Formula, Space group, Functional, Total magnetic moment per atom [μ_B/atom]
YAlO3, No. 62, r²SCAN0, 0.00